Relaxed structures from a DFT study of Mg at the coincidence interface of Cu(001) with TiN(001)

They can include metastable forms and reference structures, such as a clean host or a free molecule. Learned potentials proposed many of the starting structures, and made any amorphous part.

A periodic cell (Cu104MgN36Ti36), relaxed in r2SCAN with the first 31 atoms held:
177
Lattice="-7.5849 5.0566 0 -5.0566 -7.5849 0 3.7924 -2.5283 23.6599" pbc="T T T"
Ti -2.956 -7.203 19.231
Ti -5.434 -5.484 19.231
N -3.381 -5.057 19.236
Ti -1.305 -4.626 19.229
Ti -8.009 -3.838 19.235
Ti -3.754 -2.96 19.229
N -1.678 -2.529 19.236
Ti 0.374 -2.102 19.231
N 2.525 -1.682 19.234
Ti -2.104 -0.383 19.231
N -0.001 -0.001 19.191
Ti -4.635 1.309 19.235
N -2.529 1.681 19.234
N -0.866 -6.723 19.313
N 0.861 -4.191 19.315
N -5.921 -3.395 19.315
Ti -6.322 -1.265 19.269
N -4.193 -0.863 19.313
Cu -1.182 -6.408 21.412
Cu 1.172 -3.877 21.412
Cu -6.232 -3.709 21.412
Cu -3.877 -1.178 21.412
Cu -6.346 -6.317 21.674
Cu -3.788 -6.297 21.678
Cu -1.272 -1.289 21.678
Cu 1.286 -1.269 21.674
Cu -1.25 -8.886 21.751
Cu -3.756 -3.778 21.751
Cu -1.303 -3.808 21.751
Cu -3.809 1.3 21.751
Cu -6.322 -1.265 21.855
Cu -5.126 -6.368 1.543
Cu -10.176 -3.839 1.532
Cu -7.646 -3.826 1.529
Cu -2.588 -3.832 1.545
Cu -7.639 -1.315 1.539
Cu -5.117 -1.291 1.542
Cu -5.111 1.218 1.531
Cu -2.583 1.228 1.537
Cu -7.634 3.757 1.546
Cu -5.109 -3.841 1.557
Cu -10.16 -1.297 1.551
Cu -2.6 -1.312 1.552
Cu -7.648 1.235 1.551
Cu -6.411 -5.105 3.321
Cu -3.873 -5.125 3.328
Cu -11.455 -2.588 3.334
Cu -8.937 -2.591 3.317
Cu -6.407 -2.578 3.334
Cu -3.887 -2.582 3.338
Cu -1.353 -2.586 3.331
Cu -8.922 -0.063 3.326
Cu -6.408 -0.062 3.331
Cu -3.88 -0.056 3.333
Cu -1.358 -0.066 3.33
Cu -6.4 2.464 3.321
Cu -3.88 2.468 3.307
Cu -5.177 -6.39 5.087
Cu -10.204 -3.885 5.108
Cu -7.722 -3.869 5.09
Cu -5.165 -3.863 5.098
Cu -2.626 -3.886 5.094
Cu -0.107 -1.361 5.101
Cu -10.203 -1.348 5.116
Cu -7.719 -1.35 5.133
Cu -5.186 -1.324 5.141
Cu -2.651 -1.346 5.119
Cu -7.691 1.179 5.105
Cu -5.158 1.201 5.106
Cu -2.654 1.205 5.099
Cu -3.932 -7.687 6.806
Cu -6.476 -5.13 6.844
Cu -3.913 -5.142 6.874
Cu -6.519 -2.658 6.871
Cu -1.364 -2.68 6.878
Cu -3.906 -2.642 6.868
Cu -1.432 -0.08 6.85
Cu -6.523 -0.048 6.897
Cu -3.944 -0.03 6.9
Cu -6.373 2.432 6.901
Cu -9.012 -2.685 6.978
Cu -8.996 -0.138 6.967
Cu -3.9 2.445 6.994
Cu -5.356 -6.363 8.549
Cu -5.327 -1.379 8.46
Cu -2.67 -1.365 8.543
Cu -0.049 -1.369 8.496
Cu -2.898 -6.575 8.634
Cu -5.089 -3.88 8.677
Cu -5.224 1.19 8.737
Cu -7.566 -4.021 8.755
Cu -2.596 -3.922 8.768
Cu -7.702 1.204 8.783
Cu -2.759 1.101 8.927
Cu -10.057 -3.912 9.215
Mg -8.042 -1.493 9.192
Cu -3.881 -5.276 10.335
Cu -1.39 -2.309 10.263
Cu -4.147 -0.697 10.291
Cu -4.682 -7.665 10.37
Cu -6.022 -2.587 10.449
Cu -6.418 0.003 10.504
Cu -6.289 -5.273 10.586
Cu -6.649 2.56 10.771
Cu -2.46 -7.134 11.048
Cu -1.362 -4.664 10.975
Cu -3.622 -2.973 10.996
Cu -1.994 -0.073 11.024
Cu -4.315 1.606 10.996
Cu -8.153 -3.72 11.076
N 0.486 -2.095 12.943
Ti -5.013 -7.525 12.961
N -2.898 -7.142 13.003
Ti -7.522 -5.848 13.037
N -5.44 -5.437 12.997
Ti -3.347 -5.043 12.989
N -1.214 -4.606 12.989
Ti -10.101 -4.181 13.012
N -7.96 -3.756 13.039
Ti -5.849 -3.373 12.995
N -3.749 -2.923 12.988
Ti -1.611 -2.491 12.969
Ti -8.287 -1.631 13.008
N -6.275 -1.231 13.014
Ti -4.228 -0.813 12.956
N -2.053 -0.383 12.997
Ti -6.697 0.87 13.008
N -4.569 1.305 13.004
N -5.025 -7.565 15.018
N -3.334 -5.034 15.032
N -10.083 -4.193 15.041
N -1.652 -2.505 15.02
N -4.181 -0.822 15.042
Ti -2.907 -7.14 15.066
N -7.551 -5.876 15.052
Ti -5.435 -5.456 15.096
Ti -1.237 -4.616 15.074
Ti -7.978 -3.758 15.086
N -5.862 -3.349 15.059
Ti -3.754 -2.917 15.067
Ti 0.449 -2.081 15.075
N -8.387 -1.66 15.058
Ti -6.273 -1.243 15.112
Ti -2.084 -0.406 15.063
N -6.709 0.866 15.058
Ti -4.601 1.279 15.078
Ti -2.528 -9.263 17.159
Ti -5.043 -7.575 17.16
N -2.931 -7.155 17.187
Ti -0.816 -6.728 17.191
Ti -7.564 -5.893 17.161
N -5.461 -5.468 17.198
Ti -3.358 -5.053 17.159
N -1.249 -4.625 17.192
Ti 0.858 -4.208 17.184
N -7.991 -3.78 17.203
Ti -5.88 -3.358 17.19
N -3.776 -2.938 17.19
Ti -1.669 -2.512 17.158
N 0.43 -2.098 17.187
N -6.305 -1.255 17.234
Ti -4.212 -0.836 17.193
N -2.096 -0.412 17.183
N -4.623 1.272 17.198
Cu -2.542 -7.583 23.395
Cu -0.026 -7.628 23.426
Cu -7.585 -5.057 23.437
Cu -5.11 -5.061 23.387
Cu -2.535 -5.106 23.432
Cu -0.06 -5.086 23.425
Cu -0.003 -2.561 23.393
Cu 2.462 -2.575 23.423
Cu -5.065 -2.55 23.428
Cu -2.58 -2.515 23.429
Cu -5.087 0.009 23.43
Cu -2.574 -0.044 23.388
Cu -0.03 -0.021 23.416

A periodic cell (Cu104MgN36Ti36), relaxed in r2SCAN with the first 31 atoms held:
177
Lattice="-7.5849 5.0566 0 -5.0566 -7.5849 0 3.7924 -2.5283 23.6599" pbc="T T T"
Ti -2.956 -7.203 19.231
Ti -5.434 -5.484 19.231
N -3.381 -5.057 19.236
Ti -1.305 -4.626 19.229
Ti -8.009 -3.838 19.235
Ti -3.754 -2.96 19.229
N -1.678 -2.529 19.236
Ti 0.374 -2.102 19.231
N 2.525 -1.682 19.234
Ti -2.104 -0.383 19.231
N -0.001 -0.001 19.191
Ti -4.635 1.309 19.235
N -2.529 1.681 19.234
N -0.866 -6.723 19.313
N 0.861 -4.191 19.315
N -5.921 -3.395 19.315
Ti -6.322 -1.265 19.269
N -4.193 -0.863 19.313
Cu -1.182 -6.408 21.412
Cu 1.172 -3.877 21.412
Cu -6.232 -3.709 21.412
Cu -3.877 -1.178 21.412
Cu -6.346 -6.317 21.674
Cu -3.788 -6.297 21.678
Cu -1.272 -1.289 21.678
Cu 1.286 -1.269 21.674
Cu -1.25 -8.886 21.751
Cu -3.756 -3.778 21.751
Cu -1.303 -3.808 21.751
Cu -3.809 1.3 21.751
Cu -6.322 -1.265 21.855
Cu -5.01 -6.36 1.544
Cu -10.057 -3.834 1.532
Cu -7.53 -3.826 1.539
Cu -2.47 -3.827 1.549
Cu -7.525 -1.313 1.538
Cu -4.998 -1.29 1.547
Cu -4.993 1.225 1.531
Cu -2.468 1.236 1.54
Cu -7.518 3.762 1.536
Cu -4.991 -3.838 1.555
Cu -10.043 -1.288 1.552
Cu -2.481 -1.309 1.559
Cu -7.533 1.239 1.554
Cu -8.767 -5.105 3.329
Cu -6.238 -5.104 3.33
Cu -3.703 -5.112 3.34
Cu -11.283 -2.58 3.314
Cu -8.765 -2.584 3.324
Cu -6.231 -2.58 3.33
Cu -3.705 -2.587 3.343
Cu -1.17 -2.581 3.345
Cu -1.176 -0.063 3.326
Cu -8.754 -0.049 3.338
Cu -6.241 -0.049 3.319
Cu -3.703 -0.043 3.327
Cu -6.233 2.475 3.32
Cu -4.933 -6.409 5.094
Cu -10.018 -3.861 5.115
Cu -4.951 -3.865 5.116
Cu -2.399 -3.873 5.133
Cu -7.484 -3.848 5.115
Cu -9.997 -1.346 5.106
Cu -7.466 -1.325 5.106
Cu -4.95 -1.314 5.097
Cu -2.408 -1.331 5.11
Cu 0.144 -1.331 5.116
Cu -7.442 1.194 5.136
Cu -4.961 1.199 5.101
Cu -2.406 1.198 5.097
Cu -3.687 2.431 6.844
Cu -6.172 -5.157 6.867
Cu -3.645 -5.21 6.873
Cu -8.772 -2.596 6.887
Cu -6.206 -2.574 6.886
Cu -3.699 -2.592 6.856
Cu -1.07 -2.597 6.868
Cu -8.638 -0.109 6.912
Cu -3.649 -0.067 6.864
Cu -1.087 -0.067 6.884
Cu -3.636 -7.704 6.981
Cu -6.14 -0.074 6.966
Cu -6.146 2.444 6.991
Cu -7.571 -3.911 8.479
Cu -2.346 -3.878 8.465
Cu -2.435 -1.337 8.546
Cu -4.903 -3.909 8.566
Cu -7.413 -1.411 8.743
Cu 0.087 -1.347 8.705
Cu -4.649 1.169 8.707
Cu -2.191 1.167 8.712
Cu -4.797 -6.42 8.809
Cu -2.307 -6.42 8.757
Cu -4.946 -1.396 8.831
Cu -10.15 -4.029 9.201
Mg -7.175 1.141 9.179
Cu -3.477 -4.851 10.256
Cu -6.289 -3.203 10.311
Cu -1.635 -2.641 10.337
Cu -3.483 -0.22 10.422
Cu -8.124 -5.066 10.476
Cu -8.598 -2.581 10.46
Cu -1.053 -0.217 10.471
Cu -3.419 -7.217 10.914
Cu -1.184 -5.104 10.896
Cu -5.669 -5.474 11.009
Cu -4.028 -2.599 10.957
Cu -6.282 -0.908 10.99
Cu 0.61 -1.977 11.064
Cu -5.119 1.406 11.077
N -1.31 -4.633 12.945
Ti -1.758 -2.457 12.947
N -3.016 -7.146 12.966
N -5.536 -5.452 12.998
Ti -3.398 -5.039 12.955
Ti -10.088 -4.154 12.993
N -8.06 -3.764 13.014
Ti -5.978 -3.342 12.979
N -3.847 -2.91 12.967
N 0.368 -2.085 13.02
Ti -8.448 -1.692 13.014
N -6.365 -1.227 13.01
Ti -4.262 -0.791 13.021
N -2.16 -0.388 13.008
Ti -0.081 0.023 13.015
Ti -6.855 0.869 13.023
N -4.692 1.298 13.023
Ti -2.583 1.673 12.992
N -3.407 -5.038 15.014
N -5.932 -3.351 15.047
N -1.73 -2.511 15.019
N -0.037 0.02 15.036
N -2.564 1.705 15.041
N -5.091 3.393 15.034
Ti -2.985 -7.145 15.066
Ti -5.509 -5.445 15.067
Ti -1.314 -4.614 15.074
Ti -8.029 -3.779 15.097
Ti -3.831 -2.935 15.066
Ti 0.381 -2.092 15.066
N -8.463 -1.667 15.059
Ti -6.356 -1.247 15.097
N -4.256 -0.822 15.061
Ti -2.151 -0.406 15.099
N -6.785 0.86 15.062
Ti -4.684 1.297 15.076
Ti -2.54 -9.258 17.161
N -2.966 -7.156 17.185
Ti -0.855 -6.732 17.185
N -5.488 -5.467 17.185
Ti -3.377 -5.05 17.155
N -1.281 -4.627 17.19
Ti 0.817 -4.212 17.186
N -8.019 -3.783 17.209
Ti -5.92 -3.359 17.191
N -3.813 -2.942 17.189
Ti -1.71 -2.516 17.162
N 0.401 -2.1 17.186
N -6.337 -1.256 17.225
Ti -4.233 -0.837 17.187
N -2.126 -0.412 17.2
Ti -0.019 0.006 17.159
N -4.658 1.271 17.201
Ti -2.541 1.691 17.162
Cu -5.027 -7.604 23.418
Cu -2.486 -7.578 23.394
Cu 0.033 -7.632 23.428
Cu -5.052 -5.063 23.395
Cu -2.475 -5.11 23.427
Cu 0.002 -5.074 23.43
Cu -7.524 -5.049 23.427
Cu 0.052 -2.561 23.389
Cu 2.52 -2.567 23.432
Cu -5.003 -2.537 23.424
Cu -2.519 -2.52 23.438
Cu -5.029 0.003 23.429
Cu -2.518 -0.041 23.39

A periodic cell (Cu104MgN36Ti36), relaxed in r2SCAN with the first 31 atoms held:
177
Lattice="-7.5849 5.0566 0 -5.0566 -7.5849 0 3.7924 -2.5283 23.6599" pbc="T T T"
Ti -2.956 -7.203 19.231
Ti -5.434 -5.484 19.231
N -3.381 -5.057 19.236
Ti -1.305 -4.626 19.229
Ti -8.009 -3.838 19.235
Ti -3.754 -2.96 19.229
N -1.678 -2.529 19.236
Ti 0.374 -2.102 19.231
N 2.525 -1.682 19.234
Ti -2.104 -0.383 19.231
N -0.001 -0.001 19.191
Ti -4.635 1.309 19.235
N -2.529 1.681 19.234
N -0.866 -6.723 19.313
N 0.861 -4.191 19.315
N -5.921 -3.395 19.315
Ti -6.322 -1.265 19.269
N -4.193 -0.863 19.313
Cu -1.182 -6.408 21.412
Cu 1.172 -3.877 21.412
Cu -6.232 -3.709 21.412
Cu -3.877 -1.178 21.412
Cu -6.346 -6.317 21.674
Cu -3.788 -6.297 21.678
Cu -1.272 -1.289 21.678
Cu 1.286 -1.269 21.674
Cu -1.25 -8.886 21.751
Cu -3.756 -3.778 21.751
Cu -1.303 -3.808 21.751
Cu -3.809 1.3 21.751
Cu -6.322 -1.265 21.855
Cu -5.053 -6.324 1.535
Cu -10.102 -3.796 1.53
Cu -7.577 -3.786 1.53
Cu -2.515 -3.79 1.545
Cu -7.571 -1.275 1.542
Cu -5.044 -1.249 1.542
Cu -5.039 1.263 1.531
Cu -2.515 1.272 1.528
Cu -7.561 3.8 1.535
Cu -5.036 -3.8 1.55
Cu -10.087 -1.254 1.552
Cu -2.527 -1.27 1.552
Cu -7.577 1.276 1.553
Cu -8.828 -5.054 3.318
Cu -6.307 -5.056 3.311
Cu -3.772 -5.059 3.33
Cu -11.35 -2.52 3.319
Cu -8.835 -2.535 3.329
Cu -6.3 -2.526 3.319
Cu -3.776 -2.524 3.333
Cu -1.243 -2.518 3.329
Cu -8.824 0.003 3.334
Cu -6.299 0.005 3.323
Cu -3.765 0.014 3.329
Cu -1.249 0.002 3.316
Cu -6.294 2.534 3.316
Cu -5.041 -6.32 5.094
Cu -10.087 -3.802 5.11
Cu -7.554 -3.804 5.1
Cu -5.053 -3.805 5.097
Cu -2.505 -3.784 5.099
Cu -10.092 -1.266 5.12
Cu -7.557 -1.272 5.098
Cu -5.029 -1.256 5.094
Cu -2.487 -1.247 5.115
Cu 0.039 -1.249 5.093
Cu -7.541 1.281 5.095
Cu -5.025 1.285 5.109
Cu -2.494 1.287 5.115
Cu -3.782 -2.531 6.844
Cu -3.759 -7.63 6.903
Cu -3.826 -5.068 6.862
Cu -8.813 -5.038 6.944
Cu -8.803 -2.551 6.86
Cu -6.275 -2.559 6.883
Cu -1.186 -2.5 6.876
Cu -8.795 0.045 6.852
Cu -6.278 0.005 6.864
Cu -3.757 0.044 6.859
Cu -1.188 0.061 6.895
Cu -6.288 2.536 6.931
Cu -6.321 -5.074 6.974
Cu -2.464 -6.323 8.478
Cu -2.556 -3.754 8.538
Cu -2.47 -1.143 8.478
Cu -7.485 -1.19 8.589
Cu -7.589 -3.726 8.667
Cu -4.981 -1.422 8.684
Cu -4.985 -6.379 8.763
Cu -5.034 -3.908 8.795
Cu 0.099 -1.297 8.754
Mg -5.042 1.247 8.8
Cu -7.669 1.265 8.829
Cu -10.034 -3.749 8.931
Cu -2.44 1.457 9.152
Cu -3.36 -5.152 10.28
Cu -1.667 -2.416 10.273
Cu -6.348 -2.616 10.4
Cu -8.809 -1.997 10.357
Cu -3.599 -0.509 10.435
Cu -6.295 -0.191 10.531
Cu -1.126 -0.1 10.52
Cu -3.665 -7.516 10.642
Cu -5.7 -5.229 10.944
Cu 0.692 -2.397 10.933
Cu -1.078 -4.643 11.002
Cu -8.101 -4.227 11.004
Cu -3.974 -2.923 10.972
Cu -4.631 1.509 11.195
N -2.981 -7.179 12.954
N -5.504 -5.474 12.974
Ti -3.381 -5.095 12.954
N -1.267 -4.644 12.987
Ti -10.135 -4.147 13.016
N -8.033 -3.8 12.997
Ti -5.932 -3.349 13.008
N -3.817 -2.946 12.977
Ti -1.702 -2.484 12.95
N 0.421 -2.124 12.982
Ti -8.388 -1.69 12.967
N -6.331 -1.263 13.014
Ti -4.278 -0.854 12.998
N -2.109 -0.422 12.991
Ti -0.017 -0.014 12.992
Ti -6.748 0.825 13.038
Ti -2.515 1.606 13.01
N -4.638 1.254 13.101
N -3.38 -5.06 15.013
N -1.698 -2.533 15.018
N -8.437 -1.687 15.046
N -0.008 -0.004 15.026
N -2.531 1.681 15.043
N -5.069 3.374 15.043
Ti -2.949 -7.151 15.078
Ti -5.481 -5.474 15.066
Ti -1.287 -4.638 15.065
Ti -8.018 -3.8 15.071
N -5.909 -3.376 15.055
Ti -3.796 -2.96 15.064
Ti 0.407 -2.115 15.072
Ti -6.336 -1.269 15.117
N -4.226 -0.854 15.061
Ti -2.125 -0.435 15.09
N -6.755 0.839 15.073
Ti -4.639 1.266 15.092
Ti -2.537 -9.26 17.162
N -2.952 -7.165 17.189
Ti -0.84 -6.742 17.188
N -5.478 -5.477 17.184
Ti -3.37 -5.067 17.156
N -1.269 -4.636 17.188
Ti 0.832 -4.224 17.19
N -8.008 -3.793 17.198
Ti -5.907 -3.366 17.185
N -3.799 -2.953 17.189
Ti -1.696 -2.521 17.161
N 0.412 -2.11 17.188
N -6.326 -1.266 17.237
Ti -4.225 -0.851 17.193
N -2.115 -0.423 17.197
Ti -0.005 -0.004 17.155
N -4.643 1.262 17.208
Ti -2.523 1.677 17.163
Cu -5.051 -7.584 23.414
Cu -2.507 -7.559 23.389
Cu 0.01 -7.611 23.426
Cu -2.5 -5.087 23.43
Cu -0.02 -5.058 23.427
Cu -7.543 -5.032 23.425
Cu -5.075 -5.042 23.39
Cu 2.499 -2.551 23.427
Cu -5.024 -2.522 23.426
Cu -2.545 -2.498 23.432
Cu 0.029 -2.542 23.389
Cu -5.053 0.024 23.426
Cu -2.539 -0.024 23.39

A slab (Cu104MgN36Ti36), relaxed in r2SCAN with the first 31 atoms held:
177
Lattice="-7.5849 5.0566 0 -5.0566 -7.5849 0 0 0 35.75" pbc="T T F"
Ti -5.434 -5.484 12.796
N -3.381 -5.057 12.801
Ti -8.009 -3.838 12.8
Ti -3.754 -2.96 12.795
Ti -10.541 -2.147 12.797
Ti -6.322 -1.265 12.835
Ti -2.104 -0.383 12.797
N -0.001 -0.001 12.756
Ti -8.89 0.43 12.795
Ti -4.635 1.309 12.8
N -2.529 1.681 12.799
N -9.263 2.527 12.801
Ti -7.211 2.954 12.796
N -5.06 3.374 12.799
N -5.921 -3.395 12.881
N -8.451 -1.667 12.879
N -4.193 -0.863 12.879
N -6.724 0.865 12.881
Cu -6.232 -3.709 14.977
Cu -8.767 -1.352 14.977
Cu -3.877 -1.178 14.977
Cu -6.413 1.179 14.977
Cu -6.346 -6.317 15.24
Cu -1.272 -1.289 15.243
Cu -11.373 -1.241 15.243
Cu -6.299 3.787 15.24
Cu -8.835 -3.83 15.317
Cu -3.756 -3.778 15.316
Cu -8.888 1.248 15.316
Cu -3.809 1.3 15.317
Cu -6.322 -1.265 15.42
N -5.481 -5.478 6.498
N -8.008 -3.79 6.499
N -3.795 -2.949 6.5
N -10.537 -2.105 6.498
N -6.323 -1.263 6.511
N -2.108 -0.421 6.498
N -8.849 0.422 6.499
N -4.637 1.263 6.5
N -7.164 2.952 6.497
Ti -7.588 -5.895 6.649
Ti -3.369 -5.055 6.648
Ti -1.69 -2.528 6.649
Ti -0.002 0.001 6.641
Ti -5.057 3.368 6.649
Ti -5.899 -3.366 6.661
Ti -8.425 -1.687 6.662
Ti -4.22 -0.84 6.661
Ti -6.746 0.839 6.662
N -7.586 -5.897 8.606
N -3.371 -5.057 8.605
N -5.9 -3.367 8.629
N -1.689 -2.527 8.606
N -8.426 -1.686 8.629
N -4.219 -0.841 8.629
N -0.002 0.001 8.594
N -6.745 0.84 8.629
N -5.059 3.37 8.606
Ti -5.478 -5.472 8.656
Ti -8.005 -3.789 8.66
Ti -3.796 -2.946 8.66
Ti -10.533 -2.108 8.656
Ti -6.323 -1.264 8.675
Ti -2.113 -0.42 8.656
Ti -8.85 0.419 8.66
Ti -4.641 1.264 8.661
Ti -7.167 2.946 8.656
Ti -7.585 -5.898 10.707
Ti -3.372 -5.059 10.706
Ti -5.903 -3.37 10.729
Ti -1.688 -2.525 10.706
Ti -8.428 -1.684 10.732
Ti -4.218 -0.843 10.731
Ti -0.001 0.001 10.709
Ti -6.741 0.842 10.73
Ti -5.06 3.371 10.707
N -5.476 -5.477 10.764
N -8.006 -3.79 10.775
N -3.796 -2.948 10.774
N -10.535 -2.109 10.765
N -6.323 -1.264 10.804
N -2.111 -0.418 10.765
N -8.848 0.42 10.774
N -4.639 1.263 10.776
N -7.168 2.949 10.764
Cu -7.554 -5.035 17
Cu -5.082 -5.042 16.962
Cu -7.584 -2.553 16.999
Cu -10.1 -2.506 16.962
Cu -5.034 -2.526 16.999
Cu -2.552 -2.497 17.001
Cu -10.094 -0.032 17.002
Cu -7.611 -0.003 16.998
Cu -5.062 0.025 17.001
Cu -2.545 -0.023 16.963
Cu -0.002 -0.001 16.988
Cu -7.563 2.513 16.96
Cu -5.09 2.506 17.002
Cu -6.325 -6.326 18.77
Cu -8.862 -3.795 18.78
Cu -6.313 -3.788 18.79
Cu -3.792 -3.805 18.775
Cu -11.385 -1.261 18.768
Cu -8.847 -1.275 18.789
Cu -6.324 -1.265 18.784
Cu -3.799 -1.253 18.789
Cu -1.259 -1.268 18.77
Cu -8.854 1.277 18.776
Cu -6.334 1.26 18.79
Cu -3.782 1.269 18.78
Cu -6.319 3.799 18.772
Cu -5.058 -7.582 20.57
Cu -7.581 -5.054 20.575
Cu -5.058 -5.062 20.571
Cu -10.124 -2.522 20.572
Cu -7.588 -2.531 20.578
Cu -5.05 -2.53 20.573
Cu -2.534 -2.528 20.568
Cu -10.113 -0.001 20.569
Cu -7.596 0.002 20.575
Cu -5.058 0.006 20.572
Cu -2.522 -0.004 20.569
Cu -7.586 2.536 20.571
Cu -5.062 2.527 20.572
Cu -8.856 -3.791 22.347
Cu -6.319 -1.263 22.346
Cu -6.322 -6.326 22.364
Cu -6.312 -3.791 22.358
Cu -3.788 -3.792 22.365
Cu -11.381 -1.257 22.366
Cu -8.855 -1.258 22.365
Cu -3.789 -1.266 22.36
Cu -1.269 -1.268 22.36
Cu -8.858 1.274 22.359
Cu -6.329 1.267 22.357
Cu -3.788 1.258 22.351
Cu -6.331 3.796 22.363
Cu -7.589 -5.054 24.131
Cu -5.056 -5.05 24.15
Cu -10.117 -2.528 24.137
Cu -7.581 -2.528 24.129
Cu -7.588 0.008 24.138
Cu -5.055 -0.004 24.139
Cu -5.06 2.524 24.128
Cu -5.049 -2.521 24.155
Cu -2.529 -2.522 24.179
Cu -10.114 0.014 24.166
Cu -2.53 -0.009 24.16
Cu -0.011 -0.005 24.152
Cu -7.599 2.525 24.162
Cu -6.311 -6.301 25.936
Cu -8.859 -3.785 25.923
Cu -6.325 -3.788 25.924
Cu -11.391 -1.28 25.924
Cu -8.856 -1.271 25.914
Cu -6.341 -1.251 25.926
Cu -6.304 1.254 25.928
Cu -3.786 1.272 25.915
Cu -6.317 3.788 25.921
Cu -3.786 -3.787 25.977
Cu -3.792 -1.271 25.982
Cu -1.274 -1.263 25.989
Cu -8.857 1.273 25.987
Cu -7.563 -4.988 27.671
Cu -5.052 -5.02 27.718
Cu -10.138 -2.613 27.707
Cu -7.648 -2.493 27.67
Cu -5.179 -2.521 27.669
Cu -10.073 -0.094 27.688
Cu -7.578 0.024 27.685
Cu -5.05 -0.022 27.686
Cu -0.057 -0.034 27.728
Cu -2.549 0.118 27.676
Cu -7.471 2.529 27.675
Cu -4.996 2.485 27.669
Mg -2.533 -2.528 28.103
Cu -11.386 -1.284 29.259
